Simulation summary

At the RPBE//rev-vdW-DF2 level, Al(N(CH3)2)Cl2* → Al(N(CH3)2)Cl* + Cl* on the Al-terminated γ-TiAl(110) surface shows a reaction barrier measured from the adsorbed reactant of 0.24 eV and an apparent activation energy relative to the gas-phase reactant of -1.09 eV.
At the RPBE//rev-vdW-DF2 level, the reaction cyclo[CCHCHCHCHCHCHCH]* → CHCHCHCHCCHCHCH* on Al-terminated θ-CuAl2(001) (remark: the surface itself rearranges) shows a reaction barrier measured from the adsorbed reactant of 1.42 eV.
At the r2SCAN+rVV10//rev-vdW-DF2 level, the reaction Ti(CH3CH(CH3)O)(NH2)* → Ti(CH3CH(CH3)O)* + NH2* on N/Ti-terminated TiN(100) (remark: the same calculation in rev-vdW-DF2 missed its lab check) shows a reaction barrier measured from the adsorbed reactant of 2.08 eV.
At the optB88-vdW//rev-vdW-DF2 level, the surface reaction CH2CH_ads → CH2C_ads + H_ads on single-crystal Rh(211) (remark: the same calculation in rev-vdW-DF2 missed its lab check) shows a reaction barrier measured from the adsorbed reactant of 0.48 eV.
At the r2SCAN+rVV10//rev-vdW-DF2 level, CH2N* ⟶ HCN* + H* at the Si-terminated (011) facet of PtSi (lattice constants b < a < c) (remark: the same calculation in rev-vdW-DF2 missed its lab check) shows a reaction barrier measured from the adsorbed reactant of 1.09 eV.
According to optB88-vdW//rev-vdW-DF2, the surface reaction MoO2F_ads → MoOF_ads + O_ads on single-crystal Mo(110) (remark: the same calculation in rev-vdW-DF2 missed its lab check) has a reaction barrier measured from the adsorbed reactant of 0.22 eV.
According to RPBE//rev-vdW-DF2, cleavage of adsorbed cyclo[CH(SiI3)CHCHCHCH] into adsorbed cyclopentadienyl and adsorbed SiI3 on the mixed Co/Si-terminated CoSi(100) surface has a reaction barrier measured from the adsorbed reactant of 0.58 eV and an apparent activation energy relative to the gas-phase reactant of 0.31 eV.
According to r2SCAN+rVV10//rev-vdW-DF2, the ring-to-chain isomerization of adsorbed C6 on Ru(10-15) (chain-C6: a chain of bare carbon atoms, ring-C6: a ring of bare carbon atoms) (remark: the same calculation in rev-vdW-DF2 missed its lab check) has a reaction barrier measured from the adsorbed reactant of 0.38 eV.
According to rev-vdW-DF2, the reaction Co(CH3C(O)CHC(CH2)O)* → Co* + CH3C(O)CHC(CH2)O* on Si-terminated CoSi2(111) (remark: this method missed its lab check; the saddle has no imaginary mode on a rigid slab; the surface itself rearranges; the barrier may be too low, as DFT didn't follow the whole path) has a reaction barrier measured from the adsorbed reactant of 0.54 eV.
According to optB88-vdW//rev-vdW-DF2, the reaction cyclo[CH2CH2CH2CH2CH2]* → cyclo[CH2CH2CH2CH2CH]* + H* on Si-terminated hexagonal MoSi2(10-11) (remark: the same calculation in rev-vdW-DF2 missed its lab check; the barrier may be too low, as DFT didn't follow the whole path) has a reaction barrier measured from the adsorbed reactant of 1.49 eV and an apparent activation energy relative to the gas-phase reactant of 0.96 eV.
According to r2SCAN+rVV10//rev-vdW-DF2, the elementary step cyclo[CH(CH2CH3)CH2CH2CH2CH2]_ads → cyclo[C(CH2CH3)CH2CH2CH2CH2]_ads + H_ads at the Al-terminated RuAl(100) surface (remark: the same calculation in rev-vdW-DF2 missed its lab check) has a reaction barrier measured from the adsorbed reactant of 1.65 eV and an apparent activation energy relative to the gas-phase reactant of 1.08 eV.
According to optB88-vdW//rev-vdW-DF2, the reaction NiH(tmeda)Cl* → Ni(tmeda)Cl* + H* on Al/Ni-terminated NiAl(110) (tmeda: tetramethylethylenediamine) (remark: the same calculation in rev-vdW-DF2 missed its lab check; further bonds break past the saddle) has a reaction barrier measured from the adsorbed reactant of 0.54 eV.
At the RPBE//rev-vdW-DF2 level, the surface reaction SiI2N(C(CH3)(NCH3))(CH3)(ads) → Me-amd(ads) + SiI2(ads) on δ-Ni2Si(100) (Ni termination, b < a < c) (Me-amd: N,N'-dimethylacetamidinate) (remark: the barrier may be too low, as DFT didn't follow the whole path) shows a reaction barrier measured from the adsorbed reactant of 0.18 eV.
According to RPBE//rev-vdW-DF2, CH3CH(CH2)CH3 ligand detachment from Sc(CH3CH(CH2)CH3)I2* to give ScI2* and CH3CH(CH2)CH3* on the Al/Sc termination of Al3Sc(111) (remark: the saddle is mainly another motion than the bond's breaking) has a reaction barrier measured from the adsorbed reactant of 0.81 eV.
At the RPBE//rev-vdW-DF2 level, the reaction cyclo[CH(SiH3)CHCHCHCH]* → cyclo[CH(SiH2)CHCHCHCH]* + H* on Ru/Si-terminated CsCl-type RuSi(110) (remark: it probably has a faster way to split) shows a reaction barrier measured from the adsorbed reactant of 0.30 eV and an apparent activation energy relative to the gas-phase reactant of -0.44 eV.
At the r2SCAN+rVV10//rev-vdW-DF2 level, the reaction Ta(C2H4)Cl4* → TaCl4* + C2H4* on Al-terminated Al3Ta(110) (remark: the same calculation in rev-vdW-DF2 missed its lab check) shows a reaction barrier measured from the adsorbed reactant of 0.67 eV.
According to rev-vdW-DF2, the surface reaction CH3CH2C(O)CHCCHCH_ads → CH3CH2C(O)CHCCHC_ads + H_ads on single-crystal Ir(211) (remark: this method missed its lab check) has a reaction barrier measured from the adsorbed reactant of 0.83 eV.
At the optB88-vdW//rev-vdW-DF2 level, splitting of CCHCHCC* into CHCC* + CHC* on the mixed aluminum/cobalt-terminated CoAl(110) surface (remark: the same calculation in rev-vdW-DF2 missed its lab check) shows a reaction barrier measured from the adsorbed reactant of 1.71 eV.
According to r2SCAN+rVV10//rev-vdW-DF2, the fragmentation CHCHCHC(a) → CHCHC(a) + CH(a) on (210)-oriented TiSi with silicon termination (axis convention b < c < a) (remark: the same calculation in rev-vdW-DF2 missed its lab check) has a reaction barrier measured from the adsorbed reactant of 1.78 eV.
At the rev-vdW-DF2 level, the reaction CH3CH(CH3)O* → CH3CHCH3* + O* on Si-terminated C54-TiSi2(111) (remark: this method missed its lab check) shows a reaction barrier measured from the adsorbed reactant of 1.03 eV.
At the optB88-vdW//rev-vdW-DF2 level, the reaction Ta((CH3)3CN)(N(CH3)2)2(NH2)* → Ta((CH3)3CN)(HN(CH3)2)(N(CH3)2)(NH)* on N-terminated ε-TaN(10-11) (remark: the same calculation in rev-vdW-DF2 missed its lab check) shows a reaction barrier measured from the adsorbed reactant of 0.84 eV.
According to RPBE//rev-vdW-DF2, the surface dissociation step CH2CHCH2* + * → CH2CHCH* + H* on Al/Rh-terminated RhAl(110) has a reaction barrier measured from the adsorbed reactant of 1.18 eV.
According to RPBE//rev-vdW-DF2, the decomposition of surface-bound CH2CH to surface-bound CH2 and CH on silicon-terminated tetragonal WSi2(112) (remark: the surface itself rearranges) has a reaction barrier measured from the adsorbed reactant of 0.90 eV.
At the rev-vdW-DF2 level, cleavage of chlorine from surface-bound SiHCl, with SiH and Cl both staying adsorbed, on Mo3Si(110) terminated by silicon (remark: this method missed its lab check) shows a reaction barrier measured from the adsorbed reactant of 0.43 eV.